First-principles data

Within DFT (r2SCAN), an O atom (bonded to 1 In and 2 Ga; 3.14 Å from the defect) at an O vacancy (charge +2; the missing O was bonded to 3 In and 1 Ga; nearest metals In at 2.2 Å, Ga at 2.4 Å, In at 2.4 Å, In at 2.6 Å and Ga at 3.4 Å) in amorphous InGaZnO<sub>4</sub> (remark: such values missed their lab check; a learned potential made the glass) is found to have a ¹⁷O quadrupolar coupling constant C_Q of 3.76 MHz and a quadrupolar asymmetry parameter η<sub>Q</sub> of 0.72.